DFT-r2SCAN gives $\mathrm{N_{O}}$–$\mathrm{Y_{Zr}}$ in HfZrO$_4$ (space group Pc, #7) (C1-symmetry defect of charge 0 at a 3-fold coordinated oxygen site, polar orthorhombic structure with alternating (001) layers of hafnium and zirconium) a d(N–O) at the defect of 1.546 Å and a total spin moment m$_{spin}$ of 0 Bohr magnetons.